TlLuZr2O6 (R-3) by DFT-r2SCAN => V/N 18.6 Å³ per atom